[scalar-relativistic r2SCAN] an isolated pair of neutral Li and Ge atoms, lowest electronic state found, relative to the separate atoms (remark: not checked against measurements): V(r = 1.3 Å) = 6.904 eV, V(r = 1.4 Å) = 4.808 eV, V(r = 1.5 Å) = 2.866 eV, V(r = 1.6 Å) = 1.399 eV, V(r = 1.8 Å) = -0.464 eV, V(r = 2 Å) = -1.393 eV
[scalar-relativistic CCSD(T)] pair of neutral H and Pb atoms in vacuum, lowest-energy state found, with respect to the isolated atoms (remark: not checked against measurements; lacks spin-orbit coupling, which matters here): V(r = 1 Å) = 11.02 eV, V(r = 1.1 Å) = 6.014 eV, V(r = 1.2 Å) = 2.730 eV, V(r = 1.3 Å) = 0.586 eV, V(r = 1.4 Å) = -0.791 eV, V(r = 1.5 Å) = -1.649 eV
[scalar-relativistic Hartree-Fock] pair of neutral B and Ge atoms in vacuum, lowest-energy state found, with respect to the isolated atoms (remark: not checked against measurements): V(r = 1.4 Å) = 4.424 eV, V(r = 1.5 Å) = 1.609 eV, V(r = 1.6 Å) = -0.168 eV
[scalar-relativistic CCSD(T)] pair of neutral Ge and Os atoms in vacuum, lowest-energy state found, with respect to the isolated atoms (remark: not checked against measurements; lacks spin-orbit coupling, which matters here): V(r = 1.8 Å) = -0.107 eV, V(r = 2 Å) = -3.051 eV